Calculated properties

At the LDA level, Li2PbHfSe4 (Pmm2) (at 2 GPa) shows an atomic volume of 21.3 Å3/atom.
At the PET-MAD-S 1.6 (machine-learned potential) level, ZrMoCS (P63mc) (P3m1 order with 100% unlike pairs) shows an energy measured from that of the P-6m2 ordering with an unlike-pair fraction of 100% of -11.62 meV atom⁻¹.